When Bi1 Cs2 F6 Li1 (Fm$\bar{3}$m) is calculated with r2SCAN shifted to the HSE06 gap, the refractive index at long wavelengths is 1.64, the electronic permittivity is 2.68, the refractive index at 589 nm is 1.66, the Abbe number is 49, the onset of direct absorption at 1 per μm is 6.84 eV and the computed onset above band gap is 0.58 eV.
We ran r2SCAN+rVV10 shifted to the HSE06 gap on Au1 Br6 Se2 (P$\bar{1}$) and found that its refractive index at 589 nm (at 37° from a) is 2.10, its refractive index at 589 nm (at 53° from b) is 2.69 and its refractive index at 589 nm (at 40° from b) is 3.42.
When Ba4 Ca1 Mo3 O12 (Immm) is calculated with r2SCAN+U, the electron mass (along b) is 0.76 m_e, the electron mass (along a) is 0.79 m_e and the electron mass (along c) is 7.2 m_e.
When Cu1 Ir1 S4 Si1 (Imma) is calculated with DFT-r2SCAN, the cohesive energy with spin-orbit coupling is 4.46 eV/atom.
We ran DFT-r2SCAN on B2 Nd1 Ru2 (Fddd) and found that its absorption of a small sphere in water (400 to 700 nm) is 13 μm²/μm³ and its absorption of a small sphere in water (700 to 1350 nm) is 4.8 μm²/μm³.
We ran r2SCAN+rVV10 on gadolinium bismuthide (Fm$\bar{3}$m) and found that its absorption of a small sphere in water (400 to 700 nm) is 12 μm²/μm³ and its absorption of a small sphere in water (700 to 1350 nm) is 4.4 μm²/μm³.
We ran DFT-r2SCAN on Ag1 F6 Na1 Ru1 (P$\bar{3}$1c) and found that its formation energy is -2.08 eV/atom.
We ran DFT-r2SCAN on Ir4 P3 Ti1 Y2 (P$\bar{4}$m2) and found that its wavelength (dip in reflectance) is 660 nm and its reflectance (dip in reflectance) is 39 %.